DFT results

barium niobium oxide Ba₂Nb₂O₇ [C2/m], holes; r2SCAN + spin-orbit coupling; Seebeck coefficient at 300 K (doping 1e+18 per cm³) 689 μV/K; Seebeck coefficient at 300 K (doping 1e+19 per cm³) 491 μV/K; Seebeck coefficient at 300 K (doping 1e+20 per cm³) 295 μV/K; Seebeck coefficient at 300 K (doping 1e+21 per cm³) 114 μV/K
barium hafnium oxide Ba₃Hf₂O₇ [I4/mmm], at 600 K; r2SCAN; lattice thermal conductivity 2.3 W/(m K); isotopically pure lattice thermal conductivity 2.3 W/(m K); lattice thermal conductivity in 100 nm grains 1.9 W/(m K); lattice thermal diffusivity 0.90 mm²/s; isochoric heat capacity 2.50 MJ/(m³ K); heat capacity weighted anharmonic linewidth percent of frequency 6.8
WMo3Te2S6 [P-6m2]; r2SCAN + spin-orbit coupling (remark: The undoped crystal's own electrons and holes change the coefficient by 10 μV/K or more up to 10²⁰ per cm³ at 300 K, up to 10²⁰ at 600 K and up to 10²¹ at 900 K, and the second set's often at heavier doping and lower temperature too. Those values, of which some even have their sign reversed, hang on the overlap, and on giving electrons and holes the same relaxation time. r2SCAN can close a real gap); undoped Seebeck coefficient (a, 300 K) 20 μV/K; undoped Seebeck coefficient (a, 600 K) 10 μV/K; undoped Seebeck coefficient (a, 900 K) -1 μV/K; undoped Seebeck coefficient (c, 300 K) -162 μV/K; undoped Seebeck coefficient (c, 600 K) -654 μV/K; undoped Seebeck coefficient (c, 900 K) -560 μV/K
K3CeY2Se6 [C2/m], at 300 K; r2SCAN+rVV10; cubic forces at classical thermal displacements percent of harmonic 20; four phonon percent of heat carrying phonons scattering 10; tunnelling percent of conductivity 7